Computed values

Q: What does r2SCAN meta-GGA give for monoclinic ScZr5N4 (C2/m, #12)?
A: The ω_p is 3.15 eV, the Fermi velocity v_F (rms) is 3.74 ×10⁵ m/s, the product of resistivity and mean free path is 20.2 ×10⁻¹⁶ Ω m², the min. plasma freq. is 2.12 eV, the maximum plasma frequency is 4.31 eV and the ρλ product along the best axis is 11.4 ×10⁻¹⁶ Ω m².